First-principles data

Within r2SCAN+rVV10, the band of the O-H stretch of hydrogen-bonded OH bonded to two Hf (one mode per cell) at the reacting site before the step O-H* + InMe3 → O-InMe2* + CH4 on hydroxylated monoclinic HfO2(-111), with 2.3 terminal OH and 2.3 bridging OH per nm² (1.3 nm² cell) (remark: such values missed their lab check in r2SCAN+rVV10; rough for a hydrogen-bonded group) is found to have an anharmonic vibrational frequency in the Morse approximation of 2813 cm-1.
Within hybrid DFT (HSE06), the (Zr_Si–Ga_Si) defect complex in quartz (silicon(IV) oxide) in P3221, trigonal (charge 0, spin 1/2, about C1 symmetry, nucleus: O with 1 Si at 1.61 Å and 1 Ga at 1.80 Å, 2.46 Å from the atom with the most spin) (remark: HSE06, which gave the structure, may spread the hole too far) is found to have an isotropic hyperfine parameter a for ¹⁷O of -28.5 MHz, an anisotropic ¹⁷O hyperfine coupling constant b (A∥ = a + 2b) of -28.6 MHz, a ¹⁷O CQ of -3.70 MHz, an electric field gradient asymmetry parameter of 0.31, a net spin within the atom's Voronoi cell of 0.164 electrons and an integrated s spin density inside the atomic PAW sphere of 0.005 electrons.